Simulation summary

1. Th2NiP2 (P63/mmc), (10-10) surface, no spin: r2SCAN surface energy γ 1.55 J m⁻²
2. CdGaPS (R3m, rhombohedral), (112̄0) surface plane: r2SCAN surface energy γ 0.60 J m⁻²
3. W₂Al (P4₂/mnm, tetragonal), (001) surface plane: r2SCAN surface energy γ 2.60 J m⁻²
4. HfNiAl (P-62m), (0001) surface, no spin: r2SCAN surface energy γ 2.29 J m⁻²
5. BaGa₂SiSe₆ (P1, triclinic), (012̄) surface plane: r2SCAN surface energy γ 0.46 J m⁻²
6. InGaAsP (R3m, rhombohedral), (101̄1) surface plane: r2SCAN surface energy γ 0.86 J m⁻²
7. Hf₂Co (I4/mcm, tetragonal), (110) surface plane: r2SCAN surface energy γ 2.15 J m⁻²
8. LiV₂N₃ (C2/m, monoclinic), (131) surface plane: r2SCAN surface energy γ 0.71 J m⁻²
9. diphosphorus tetrabromide (P1̄, triclinic), (111) surface plane: r2SCAN+D4 surface energy γ 0.10 J m⁻²
10. Co₁₃Ni₂ (P1̄, triclinic), (010) surface plane: r2SCAN surface energy γ 2.63 J m⁻²
11. Ca₂BiMnO₆ (P2₁/c, monoclinic), (010) surface plane: r2SCAN (remark: perhaps lowered by a distortion) surface energy γ 0.70 J m⁻²
12. Mo6ZnSi (Pm-3), (111) surface: r2SCAN surface energy γ 3.08 J m⁻²
13. C6H14N4 (P21/c), (001) surface: r2SCAN+rVV10 surface energy γ 0.17 J m⁻²
14. Sm3Mg2Al (P4/mmm), (100) surface: r2SCAN surface energy γ 1.11 J m⁻²
15. Sc₃OsCu₂ (P3̄m1, trigonal), (011̄4) surface plane: r2SCAN surface energy γ 1.61 J m⁻²
16. TiPtAl (P6₃/mmc, hexagonal), (101̄3) surface plane: r2SCAN surface energy γ 1.74 J m⁻²